First-principles data

La$_4$Pd$_{12}$Al (Im-3m)
functional: r2SCAN
V$_{zz}$ at the La nucleus: -4.42 ×10²¹ V/m²
η$_Q$(La): 0.00
La quadrupolar coupling constant C$_Q$ (absolute value): 22.0 MHz
highest zero-field quadrupole resonance frequency of the La nuclei: 4.72 MHz
V$_{zz}$ at the Al nucleus: 0.00 ×10²¹ V/m²

RbMnZnH$_6$ (P-6m2)
functional: r2SCAN
V$_{zz}$ at the H nucleus: 0.82 ×10²¹ V/m²
η$_Q$(H): 0.32
H quadrupolar coupling constant C$_Q$ (absolute value): 0.057 MHz
highest zero-field quadrupole resonance frequency of the H nuclei: 0.047 MHz

Ag$_3$Au$_{12}$Sb (P4/mmm)
functional: r2SCAN
V$_{zz}$ at the Sb nucleus: 8.78 ×10²¹ V/m²
η$_Q$(Sb): 0.00
Sb quadrupolar coupling constant C$_Q$ (absolute value): 115 MHz
highest zero-field quadrupole resonance frequency of the Sb nuclei: 34.6 MHz

PaHTeBr (R3m)
functional: r2SCAN+rVV10
V$_{zz}$ at the Br nucleus: 1.42 ×10²¹ V/m²
η$_Q$(Br): 0.00
Br quadrupolar coupling constant C$_Q$ (absolute value): 10.6 MHz
highest zero-field quadrupole resonance frequency of the Br nuclei: 5.29 MHz

CoSn (P63/mmc)
functional: r2SCAN
V$_{zz}$ at the Co nucleus: 1.04 ×10²¹ V/m²
η$_Q$(Co): 0.15
Co quadrupolar coupling constant C$_Q$ (absolute value): 10.6 MHz
highest zero-field quadrupole resonance frequency of the Co nuclei: 2.26 MHz
V$_{zz}$ at the Sn nucleus: 15.6 ×10²¹ V/m²
η$_Q$(Sn): 0.07

Sc$_3$PtAl$_3$Si$_2$ (P-62m)
functional: r2SCAN
V$_{zz}$ at the Sc nucleus: 0.65 ×10²¹ V/m²
η$_Q$(Sc): 0.01
Sc quadrupolar coupling constant C$_Q$ (absolute value): 3.43 MHz
highest zero-field quadrupole resonance frequency of the Sc nuclei: 0.735 MHz
V$_{zz}$ at the Al nucleus: -1.50 ×10²¹ V/m²
η$_Q$(Al): 0.59

CsIClF (R3m)
functional: r2SCAN+rVV10
V$_{zz}$ at the Cs nucleus: -0.83 ×10²¹ V/m²
η$_Q$(Cs): 0.00
Cs quadrupolar coupling constant C$_Q$ (absolute value): 0.069 MHz
highest zero-field quadrupole resonance frequency of the Cs nuclei: 0.015 MHz
V$_{zz}$ at the I nucleus: 189 ×10²¹ V/m²
η$_Q$(I): 0.00

CsCo2P6O18 (C2/m)
functional: r2SCAN+U
V$_{zz}$ at the Cs nucleus: 7.99 ×10²¹ V/m²
η$_Q$(Cs): 0.19
Cs quadrupolar coupling constant C$_Q$ (absolute value): 0.663 MHz
highest zero-field quadrupole resonance frequency of the Cs nuclei: 0.141 MHz
V$_{zz}$ at the Co nucleus: 10.9 ×10²¹ V/m²
η$_Q$(Co): 0.92

PbTaSbO6 (P-31c)
functional: r2SCAN
V$_{zz}$ at the Sb nucleus: 1.51 ×10²¹ V/m²
η$_Q$(Sb): 0.00
Sb quadrupolar coupling constant C$_Q$ (absolute value): 19.8 MHz
highest zero-field quadrupole resonance frequency of the Sb nuclei: 5.95 MHz
V$_{zz}$ at the O nucleus: 6.05 ×10²¹ V/m²
η$_Q$(O): 0.54

CuMnIn$_2$Se$_4$ (I-42m)
functional: r2SCAN+rVV10
V$_{zz}$ at the Se nucleus: -11.7 ×10²¹ V/m²
η$_Q$(Se): 0.89

HfTa$_2$Ga$_4$ (I4/mmm)
functional: r2SCAN
V$_{zz}$ at the Hf nucleus: 18.2 ×10²¹ V/m²
η$_Q$(Hf): 0.00
Hf quadrupolar coupling constant C$_Q$ (absolute value): 1482 MHz
highest zero-field quadrupole resonance frequency of the Hf nuclei: 318 MHz
V$_{zz}$ at the Ta nucleus: -27.2 ×10²¹ V/m²
η$_Q$(Ta): 0.00

FeSn4 (I4/mmm)
functional: r2SCAN
V$_{zz}$ at the Fe nucleus: -5.85 ×10²¹ V/m²
η$_Q$(Fe): 0.00
V$_{zz}$ at the Sn nucleus: 12.0 ×10²¹ V/m²
η$_Q$(Sn): 0.38

FrCo3O6 (C2/m)
functional: r2SCAN+U
V$_{zz}$ at the Fr nucleus: -49.1 ×10²¹ V/m²
η$_Q$(Fr): 0.05

Sc$_8$P$_3$Te$_3$S (R-3m)
functional: r2SCAN
V$_{zz}$ at the P nucleus: -0.51 ×10²¹ V/m²
η$_Q$(P): 0.51
V$_{zz}$ at the Te nucleus: -4.74 ×10²¹ V/m²
η$_Q$(Te): 0.91
V$_{zz}$ at the S nucleus: -0.66 ×10²¹ V/m²
η$_Q$(S): 0.00

Co$_4$Ga$_3$Sn (R-3m)
functional: r2SCAN
V$_{zz}$ at the Sn nucleus: 1.07 ×10²¹ V/m²
η$_Q$(Sn): 0.00

Sc(TeO3)F (Pnna)
functional: r2SCAN
V$_{zz}$ at the Te nucleus: -47.6 ×10²¹ V/m²
η$_Q$(Te): 0.15
V$_{zz}$ at the F nucleus: 5.12 ×10²¹ V/m²
η$_Q$(F): 0.01

K$_2$PdTe$_3$O$_{12}$ (R-3m)
functional: r2SCAN
V$_{zz}$ at the K nucleus: 0.46 ×10²¹ V/m²
η$_Q$(K): 0.00
K quadrupolar coupling constant C$_Q$ (absolute value): 0.671 MHz
highest zero-field quadrupole resonance frequency of the K nuclei: 0.335 MHz
V$_{zz}$ at the Te nucleus: -18.2 ×10²¹ V/m²
η$_Q$(Te): 0.12

HfNbGe (I4/mmm)
functional: r2SCAN
V$_{zz}$ at the Hf nucleus: -16.5 ×10²¹ V/m²
η$_Q$(Hf): 0.00
Hf quadrupolar coupling constant C$_Q$ (absolute value): 1346 MHz
highest zero-field quadrupole resonance frequency of the Hf nuclei: 288 MHz
V$_{zz}$ at the Nb nucleus: 2.89 ×10²¹ V/m²
η$_Q$(Nb): 0.71

TlCuZrSe$_3$ (Cmcm)
functional: r2SCAN
V$_{zz}$ at the Tl nucleus: -3.55 ×10²¹ V/m²
η$_Q$(Tl): 0.25
V$_{zz}$ at the Cu nucleus: 0.88 ×10²¹ V/m²
η$_Q$(Cu): 0.04
Cu quadrupolar coupling constant C$_Q$ (absolute value): 4.70 MHz
highest zero-field quadrupole resonance frequency of the Cu nuclei: 2.35 MHz

SrLa$_2$SbN (P4/mmm)
functional: r2SCAN+rVV10
V$_{zz}$ at the N nucleus: 2.44 ×10²¹ V/m²
η$_Q$(N): 0.00
N quadrupolar coupling constant C$_Q$ (absolute value): 1.21 MHz
highest zero-field quadrupole resonance frequency of the N nuclei: 0.905 MHz

Ba$_2$Ti$_2$O$_5$ (Imma)
functional: r2SCAN+U
V$_{zz}$ at the Ba nucleus: 5.26 ×10²¹ V/m²
η$_Q$(Ba): 0.14
Ba quadrupolar coupling constant C$_Q$ (absolute value): 30.0 MHz
highest zero-field quadrupole resonance frequency of the Ba nuclei: 15.1 MHz

SrAu$_2$Br$_8$ (I422)
functional: r2SCAN+rVV10
V$_{zz}$ at the Sr nucleus: 2.41 ×10²¹ V/m²
η$_Q$(Sr): 0.00
Sr quadrupolar coupling constant C$_Q$ (absolute value): 17.7 MHz
highest zero-field quadrupole resonance frequency of the Sr nuclei: 2.96 MHz
V$_{zz}$ at the Br nucleus: 59.2 ×10²¹ V/m²
η$_Q$(Br): 0.22

TlPbYBr6 (P-31c)
functional: r2SCAN+rVV10
V$_{zz}$ at the Tl nucleus: 1.82 ×10²¹ V/m²
η$_Q$(Tl): 0.00
V$_{zz}$ at the Pb nucleus: 3.14 ×10²¹ V/m²
η$_Q$(Pb): 0.00
V$_{zz}$ at the Y nucleus: -0.196 ×10²¹ V/m²
η$_Q$(Y): 0.00

La$_2$Ag$_2$O$_2$SeS (P4mm)
functional: r2SCAN
V$_{zz}$ at the Ag nucleus: 1.55 ×10²¹ V/m²
η$_Q$(Ag): 0.94
V$_{zz}$ at the O nucleus: 0.39 ×10²¹ V/m²
η$_Q$(O): 0.77
O quadrupolar coupling constant C$_Q$ (absolute value): 0.244 MHz
highest zero-field quadrupole resonance frequency of the O nuclei: 0.067 MHz